Calculated properties

Crystal & Symmetry & System & Method & Conduction band minimum below the vacuum level [eV] \\
\hline
rhombohedral Cs1 S2 Sc1 & R3m & (11$\bar{2}$0) surface, 13.4 Å film & HSE06 hybrid DFT & 1.41 \\
monoclinic Cl4 Ga1 O1 Ta1 & C2 & 2D form, 1 layer & TM & 4.98 \\
rock-salt strontium sulfide & Fm$\bar{3}$m & (001) surface, 17.9 Å film & r2SCAN meta-GGA & 1.85 \\
orthorhombic Al1 In2 Sb3 & Imm2 & (010) surface, 20.3 Å film & r2SCAN meta-GGA & 3.84 \\